First-principles data

r2SCAN gives Cs2KOCl in P4/mmm a harmonic average of the effective mass of holes over crystal directions of 0.941 m₀.
PBEsol gives NaRhSSe in R3m, No. 160 a harmonic average of the effective mass of holes over crystal directions of 1.446 m₀, a Voigt–Reuss–Hill shear modulus of 25.37 GPa, an E_Hill of 67.30 GPa, an elastic stiffness constant C11 of 132.2 GPa and an elastic stiffness constant C12 of 49.45 GPa.
PBEsol predicts that LaCN2I in P2_1/m, No. 11 (remark: doubtful) has a harmonic average of the effective mass of holes over crystal directions of 0.550 m₀.
TASK predicts that ZnThN2 in Pmmn, No. 59 has a harmonic average of the effective mass of holes over crystal directions of 1.301 m₀.
r2SCAN+D4 gives MgHgZn2Te2Se2 in C2, No. 5 a harmonic average of the effective mass of holes over crystal directions of 0.300 m₀.
PBEsol predicts that ordered Mg0.2Zn0.8S in R3m, No. 160 has a harmonic average of the effective mass of holes over crystal directions of 0.440 m₀.
PBEsol gives Hf4N4SO in Cmmm, No. 65 (remark: doubtful) a harmonic average of the effective mass of holes over crystal directions of 0.604 m₀.
r2SCAN gives K4Ca4BiAs3 in I4mm (remark: doubtful) a harmonic average of the effective mass of holes over crystal directions of 4.148 m₀.